{"formula": "MgFeCrO4", "sg": "Imma, No. 74", "xc": "r2SCAN+U, by a search for non-collinear orders", "M_tot (noncollinear) [μB per formula unit]": 2.00}
{"formula": "orthorhombic Ni3(AsO4)2", "xc": "r2SCAN+U, by a search for non-collinear orders", "M_tot (noncollinear) [μB per formula unit]": 0.00}
{"formula": "Nb2Mn3Al", "sg": "P6_3/mmc, No. 194", "xc": "r2SCAN, by a search for non-collinear orders", "M_tot (noncollinear) [μB per formula unit]": 0.00}
{"formula": "Y2MnOs3", "sg": "P6_3/mmc, No. 194", "xc": "r2SCAN, by a search for non-collinear orders", "M_tot (noncollinear) [μB per formula unit]": 0.00}
{"formula": "Mn3GaVSe8", "sg": "R3m, No. 160", "xc": "r2SCAN, by a search for non-collinear orders", "M_tot (noncollinear) [μB per formula unit]": 12.98}
{"formula": "antiperovskite Mn3CuN", "sg": "Pm-3m, No. 221", "xc": "r2SCAN, by a search for non-collinear orders", "M_tot (noncollinear) [μB per formula unit]": 6.29}
{"formula": "spinel CoCr2O4", "xc": "r2SCAN+U, by a search for non-collinear orders", "M_tot (noncollinear) [μB per formula unit]": 3.00}
{"formula": "spinel MnSc2Se4", "xc": "r2SCAN, by a search for non-collinear orders", "M_tot (noncollinear) [μB per formula unit]": 0.00}
{"formula": "MnCo2Ga4", "sg": "P4/mmm", "xc": "r2SCAN, by a search for non-collinear orders", "M_tot (noncollinear) [μB per formula unit]": 0.00}
{"formula": "dolerophanite (Cu2O(SO4))", "xc": "r2SCAN, by a search for non-collinear orders", "M_tot (noncollinear) [μB per formula unit]": 0.00}